First-principles data

formula, space group, case, theory, remark, result
the gas-phase reaction Sn(OtBu)4 + NH3 → Sn(NH2)(OtBu)3 + tBuOH, -, -, r2SCAN-D4//PBE0-D3(BJ), not checked against measurements, "heat of reaction at 298 K (ΔH, negative if exothermic) 36.3 kJ/mol"
F-terminated Si(111) with one F per top-layer Si atom, -, "etch step (*Si)2SiF2 → the surface without it + SiF2(g) (SiF2 leaving; once the site has reacted with 1 F2), 1.15 nm² surface cell", rev-vdW-DF2//r2SCAN+rVV10, r2SCAN+rVV10 missed its lab check on barriers; a lower path may exist; an adsorbed atom starts beneath the surface; other bonds change too, "reverse reaction barrier with the products still adsorbed 0.15 eV; maximum energy climb along the path through desorption, from any state to a later one 2.10 eV"
regular O atom near the a-HfO2/a-InGaZn4O7 interface, -, "6.6 Å into the amorphous InGaZn4O7 from interface 2, total charge +1, reaction: O-H → H on another O, sought towards the channel's middle", HSE06, one path at one site in one model; not checked against measurements, ΔE‡ (forward) 0.18 eV; reverse energy barrier 0.45 eV; reaction energy -0.27 eV
Mo (molybdenum), "Im-3m, No. 229", 1/2[11-1](112) slip, r2SCAN, -, Burgers vector magnitude of the slip 2.729 Å